When TaMoN (P4/nmm) is calculated with anisotropic Eliashberg theory in PBEsol, the T<sub>c</sub> (aniso. Eliashberg) is 4.8 K.